First-principles data

According to r²SCAN, the (100) surface of LiH2PO3 (space group Pna21) (ending in O over Li, from the bulk band edges) has an E_vac − E_CBM of -0.29 eV.

According to r2SCAN+rVV10, CdDyCsTe3(021) surface (space group Cmcm) (outermost layer a half layer of Dy, subsurface Te) (remark: 4f levels left out) has a lowest empty surface level below the bottom of the conduction band of 0.13 eV and an azimuthally averaged tensile surface stress of 0.1 N/m.